Simulation summary

Calculations on one impact of a neutral 5 eV Cl atom on rearranged amorphous Si3N4 with NH2 and NH groups (incident along the normal, aimed at a point 0.1 Å from the highest Si atom, on a line that passes 0.60 Å from H 0.7 Å above the top and 0.66 Å from N at the top, slab at 0 K) with RPBE on r2SCAN geometries (remark: not checked against measurements; one trajectory, not a mean; a learned potential made the glass) yield a lasting energy change (of the relaxed slab holding the Cl and whatever left it, at rest, over the untouched slab and the free projectile) of -1.39 eV.